When W₄Se₇Te (Cm) ((100) in-plane biaxial strain of -1.2%) is calculated with PBE+D3(BJ), the hole conductivity effective mass (directional harmonic mean) is 0.994 m₀, the strain-induced change in total energy is 4.268 meV/atom and the average in-plane stress (tensile positive) is -2.775 GPa.
We ran SevenNet-0 (machine-learned potential) on HgMg₃S₂Se₂ (P3m1) and found that its formation energy is -1.01 eV atom⁻¹.
When C₃Si₇ (Imm2) is calculated with DFT (PBEsol), the formation energy is 0.15 eV atom⁻¹.
We ran DFT (PBE) on Si₃Ge₃N₈ (Pm) ((001) in-plane biaxial strain of -1.2%) and found that its d_max from Si to its first coordination shell is 1.766 Å and its strain component in the direction normal to (001) is 0.876 %.
We ran DFT (PBEsol) on BaSrZr₂O₆ (Cmmm) and found that its energy per atom referenced to the I4̄2m structure is 9.69 meV/atom.
When ScInN₂ (I4₁/amd) is calculated with r2SCAN meta-GGA (remark: doubtful: it includes the strain energy of another functional's geometry), the ΔE vs. Cm order is 1.547 meV/atom.
We ran DFT (PBE) on BaNiGe (Pnma) and found that its theoretical lowest unoccupied minus highest occupied band energy on the Brillouin-zone sampling grid (can exceed the band gap, 0 if smaller than 0.1 eV) is 0.00 eV.
We ran PET-OMat-S (machine-learned potential) on ZrRu₂N₃ (P3̄m1) (remark: without LO-TO splitting) and found that its maximum zone-center phonon frequency (no LO-TO splitting) is 595 cm⁻¹.
We ran DFT (PBEsol) on a sheet of SnPt2Se6 (+2% biaxial strain in its plane) and found that its mean NN distance is 2.532 Å, its distance between the outermost atomic planes is 2.939 Å, its shortest Se–X distance (X in the first shell) is 2.505 Å and its d_max from Se to its first coordination shell is 2.726 Å.
When NiO (Fm-3m) (-0.75% biaxial strain in the (001) plane) is calculated with TPSS (remark: not the ground state), the magnetic moment is 0.97 μ_B/atom.
When MgPbZn₂Te₄ (P4̄m2) (in the unit cell of MgCdZn₂Te₄) is calculated with HSE06 hybrid DFT, the theoretical Eg^dir is 2.003 eV.
When CuMoP2S6 (C2) is calculated with DFT-LDA, the theoretical bandgap energy is 0.00 eV.